Calculated properties

Au4Ni (R-3m) | r2SCAN | formation energy from the elements 0.1 eV atom⁻¹
Cs2SnZn (I41/amd) | r2SCAN | formation energy from the elements -0.2 eV atom⁻¹